Calculated properties

1. one helium atom introduced into the amorphous Ta4N5 structure, mean over cells: r2SCAN on a learned potential's geometries (remark: a learned potential made the glass; too high, as those sites weren't relaxed in DFT) median energy of its other sites above the most stable 1.90 eV